Simulation summary

Compound  System  Method  Remark  Result
bare α-quartz SiO2(0001), closed by siloxane bridges  etch step (*O)4Si + HF(g) → (*O)3SiF + *OH (HF breaking the Si-O back bond), 1.44 nm² supercell  r2SCAN+rVV10  this method missed its lab check on barriers; a higher saddle may lie on the way  forward activation barrier starting from the adsorbed reactant 1.72 eV; ETS − E_separated reactants 1.46 eV; backward barrier from an intermediate 0.53 eV
Si(111) with a monolayer of H (one on each outermost Si atom)  etch step (*Si)SiH(OH)2 + HCl(g) → *SiH + SiHCl(OH)2(g) (HCl breaking the last Si-Si back bond), cell area 1.15 nm²  HSE06-D3(BJ)//r2SCAN+rVV10  r2SCAN+rVV10 missed its lab check on barriers  E(TS) − E(adsorbed reactants) 1.35 eV; energy of the transition state with respect to the infinitely separated reactants 1.03 eV; activation energy of the reverse reaction starting from the adsorbed products 2.01 eV